germanium/AlAs1−xSbx (x = 0.1875) heterojunction (substrate: GaAs(110)) | HSE06 + SOC (remark: this method failed a lab check: barrier for electrons) | electron barrier from the first layer into the second -0.137 eV